Simulation summary

1. non-crystalline Si₃N₄ with 4.3 surface NH₂ and 4.3 surface NH per square nanometer, reaction [C2H3O2]* + Ru(EtCp)(dmpd) → dmpd* + [C2H3O2]Ru(EtCp) (Ru(EtCp)(dmpd) = (2,4-dimethylpentadienyl)(ethylcyclopentadienyl)ruthenium) at a full inhibitor layer of acetic acid (bound by AcOH + NH2* → C2H3O2* + NH3; 4.3 per nm²), 1.16 nm² cell: optB88-vdW//r2SCAN+rVV10 (remark: not checked against measurements; from a constrained structure, not a true saddle; its edge-sharing tetrahedra may be unusually reactive; one patch of a glass that a learned potential made; the slab has a lower form) transition-state energy relative to the separated reactants 4.46 eV, ETS − EIS, with the adsorbed state as initial state (IS) 5.66 eV
2. a single Ir adatom on Ru(0001), with a full layer of H in fcc hollows: r2SCAN+rVV10 (remark: this method missed its lab check on metal adatoms; the adatom is metastable, as it's lower once it enters or rearranges the surface) energy change on adsorbing an isolated atom on the surface (negative if bound) -4.572 eV
3. cyclo[C(CH₂CH₃)(O)CHCHCHCH]* → CH₃CH₂C(O)CHCHCHCH* on Rh(111): RPBE//rev-vdW-DF2 activation energy from the adsorbed reactant 0.66 eV
4. thermal ALD of NiAl on Al/Ni-terminated NiAl(110) using Ni(PF₃)₄ and then Al(C₂H₅)₃, doses: 10 Pa for 2 s then 100 Pa for 10 s, with 5 s purges: a mean-field microkinetic model on rev-vdW-DF2 (worse than guessing on published processes) (remark: this model missed its lab check; the cycles deposit an excess of the co-reactant's metal, with solid C favoured; the co-reactant alone keeps depositing its own metal) net Al GPC at 400 °C 2.4 atoms/nm², net Ni GPC at 400 °C 0.00 atoms/nm²